First-principles data

[DFT-r2SCAN] tetragonal Mg6In2Sn (space group P4_2/mnm): mean net atomic charge of Mg from Bader analysis = 1.06 e, mean net atomic charge of In from Bader analysis = -2.29 e, mean net atomic charge of Sn from Bader analysis = -1.78 e
[DFT-r2SCAN] rhombohedral ZrTiCN (space group R3m): mean net atomic charge of Zr from Bader analysis = 2.01 e, mean net atomic charge of Ti from Bader analysis = 1.84 e, mean net atomic charge of C from Bader analysis = -2.02 e, mean net atomic charge of N from Bader analysis = -1.83 e
[DFT-r2SCAN] YNiZn4 (space group Pmma): mean net atomic charge of Y from Bader analysis = 1.63 e, mean net atomic charge of Ni from Bader analysis = -0.73 e, mean net atomic charge of Zn from Bader analysis = -0.22 e
[DFT-r2SCAN] rhombohedral LaAl3H12 (space group R-3m): mean net atomic charge of La from Bader analysis = 1.87 e, mean net atomic charge of Al from Bader analysis = 2.34 e, mean net atomic charge of H from Bader analysis = -0.74 e
[DFT-r2SCAN] monoclinic Pd5TeSe8 (space group Cm): mean net atomic charge of Pd from Bader analysis = 0.27 e, mean net atomic charge of Te from Bader analysis = 0.20 e, mean net atomic charge of Se from Bader analysis = -0.19 e
[DFT-r2SCAN] tetragonal CeFe4Al8 (space group I4/mmm): mean net atomic charge of Ce from Bader analysis = 1.24 e, mean net atomic charge of Fe from Bader analysis = -1.62 e, mean net atomic charge of Al from Bader analysis = 0.65 e
[r2SCAN+rVV10] monoclinic CH3NH3AsO2·H2O (space group P2_1): mean net atomic charge of C from Bader analysis = 0.26 e, mean net atomic charge of H from Bader analysis = 0.37 e, mean net atomic charge of As from Bader analysis = 1.75 e, mean net atomic charge of O from Bader analysis = -1.27 e, mean net atomic charge of N from Bader analysis = -1.20 e
[DFT-r2SCAN] Ag7Au4Sb (space group C2/m): mean net atomic charge of Ag from Bader analysis = 0.15 e, mean net atomic charge of Au from Bader analysis = -0.32 e, mean net atomic charge of Sb from Bader analysis = 0.24 e
[DFT-r2SCAN] scheelite-type rubidium pertechnetate (space group I4_1/a): mean net atomic charge of Rb from Bader analysis = 0.91 e, mean net atomic charge of Tc from Bader analysis = 2.61 e, mean net atomic charge of O from Bader analysis = -0.88 e
[r2SCAN+rVV10] Cs2MoS4 (space group Pnma): mean net atomic charge of Cs from Bader analysis = 0.83 e, mean net atomic charge of Mo from Bader analysis = 1.62 e, mean net atomic charge of S from Bader analysis = -0.82 e
[r2SCAN+U] monoclinic MgV4O8 (space group Pm): mean net atomic charge of Mg from Bader analysis = 1.75 e, mean net atomic charge of V from Bader analysis = 2.07 e, mean net atomic charge of O from Bader analysis = -1.26 e
[r2SCAN+rVV10] monoclinic C2H5O6P (space group P2_1/c): mean net atomic charge of C from Bader analysis = 1.08 e, mean net atomic charge of H from Bader analysis = 0.45 e, mean net atomic charge of P from Bader analysis = 3.89 e, mean net atomic charge of O from Bader analysis = -1.39 e
[DFT-r2SCAN] rhombohedral WCo (space group R-3m): mean net atomic charge of W from Bader analysis = 0.36 e, mean net atomic charge of Co from Bader analysis = -0.36 e
[DFT-r2SCAN] monoclinic CaY2Ni4In2 (space group C2/m): mean net atomic charge of Ca from Bader analysis = 1.38 e, mean net atomic charge of Y from Bader analysis = 1.56 e, mean net atomic charge of Ni from Bader analysis = -0.92 e, mean net atomic charge of In from Bader analysis = -0.42 e
[r2SCAN+rVV10] Fr2CoSe2 (space group Ibam): mean net atomic charge of Fr from Bader analysis = 0.77 e, mean net atomic charge of Co from Bader analysis = 0.73 e, mean net atomic charge of Se from Bader analysis = -1.13 e
[DFT-r2SCAN] tetragonal MgNi2In (space group P4/mmm): mean net atomic charge of Mg from Bader analysis = 1.58 e, mean net atomic charge of Ni from Bader analysis = -0.82 e, mean net atomic charge of In from Bader analysis = 0.06 e
[r2SCAN+rVV10] triclinic (XeF2)(N2O4) (space group P-1): mean net atomic charge of Xe from Bader analysis = 1.26 e, mean net atomic charge of N from Bader analysis = 0.77 e, mean net atomic charge of O from Bader analysis = -0.39 e, mean net atomic charge of F from Bader analysis = -0.62 e
[DFT-r2SCAN] orthorhombic Y6Co2Zn (space group Immm): mean net atomic charge of Y from Bader analysis = 1.03 e, mean net atomic charge of Co from Bader analysis = -1.97 e, mean net atomic charge of Zn from Bader analysis = -2.25 e
[DFT-r2SCAN] tetragonal YTaFe2 (space group P4/mmm): mean net atomic charge of Y from Bader analysis = 1.39 e, mean net atomic charge of Ta from Bader analysis = 0.75 e, mean net atomic charge of Fe from Bader analysis = -1.07 e
[DFT-r2SCAN] rhombohedral NaSn4(PO4)3 (space group R3c): mean net atomic charge of Na from Bader analysis = 0.92 e, mean net atomic charge of Sn from Bader analysis = 1.46 e, mean net atomic charge of P from Bader analysis = 3.88 e, mean net atomic charge of O from Bader analysis = -1.53 e
[DFT-r2SCAN] tetragonal Ni5ZnSb (space group P4/mmm): mean net atomic charge of Ni from Bader analysis = -0.11 e, mean net atomic charge of Zn from Bader analysis = 0.31 e, mean net atomic charge of Sb from Bader analysis = 0.23 e
[DFT-r2SCAN] orthorhombic Y2Pd3Al5 (space group Ibam): mean net atomic charge of Y from Bader analysis = 1.67 e, mean net atomic charge of Pd from Bader analysis = -2.68 e, mean net atomic charge of Al from Bader analysis = 0.94 e
[r2SCAN+rVV10] rhombohedral Ac2Ni2Br (space group R-3m): mean net atomic charge of Ac from Bader analysis = 1.45 e, mean net atomic charge of Ni from Bader analysis = -1.01 e, mean net atomic charge of Br from Bader analysis = -0.89 e
[DFT-r2SCAN] trigonal GdLuCu2Ge2 (space group P3m1): mean net atomic charge of Gd from Bader analysis = 1.56 e, mean net atomic charge of Lu from Bader analysis = 1.65 e, mean net atomic charge of Cu from Bader analysis = -0.47 e, mean net atomic charge of Ge from Bader analysis = -1.13 e
[r2SCAN+rVV10] monoclinic KGdSiTe4 (space group P2_1): mean net atomic charge of K from Bader analysis = 0.82 e, mean net atomic charge of Gd from Bader analysis = 1.76 e, mean net atomic charge of Si from Bader analysis = 0.94 e, mean net atomic charge of Te from Bader analysis = -0.88 e
[DFT-r2SCAN] Ti4CrSb2 (space group I4/mcm): mean net atomic charge of Ti from Bader analysis = 1.10 e, mean net atomic charge of Cr from Bader analysis = -1.67 e, mean net atomic charge of Sb from Bader analysis = -1.36 e
[DFT-r2SCAN] monoclinic Y6ON5 (space group C2/m): mean net atomic charge of Y from Bader analysis = 1.92 e, mean net atomic charge of O from Bader analysis = -1.54 e, mean net atomic charge of N from Bader analysis = -2.00 e
[DFT-r2SCAN] La4InSn3 (space group Pmm2): mean net atomic charge of La from Bader analysis = 1.31 e, mean net atomic charge of In from Bader analysis = -1.16 e, mean net atomic charge of Sn from Bader analysis = -1.36 e
[r2SCAN+rVV10] monoclinic TlBiCdSe3 (space group P2_1/m): mean net atomic charge of Tl from Bader analysis = 0.59 e, mean net atomic charge of Bi from Bader analysis = 1.13 e, mean net atomic charge of Cd from Bader analysis = 0.71 e, mean net atomic charge of Se from Bader analysis = -0.81 e
[r2SCAN+U] orthorhombic Cu2MnO4 (space group Fdd2): mean net atomic charge of Cu from Bader analysis = 1.20 e, mean net atomic charge of Mn from Bader analysis = 1.81 e, mean net atomic charge of O from Bader analysis = -1.05 e
[DFT-r2SCAN] PdPtCuGe (space group F-43m): mean net atomic charge of Pd from Bader analysis = -0.22 e, mean net atomic charge of Pt from Bader analysis = -0.69 e, mean net atomic charge of Cu from Bader analysis = 0.34 e, mean net atomic charge of Ge from Bader analysis = 0.57 e
[r2SCAN+U] monoclinic Ce3Th2O9 (space group Cm): mean net atomic charge of Ce from Bader analysis = 2.23 e, mean net atomic charge of Th from Bader analysis = 2.77 e, mean net atomic charge of O from Bader analysis = -1.36 e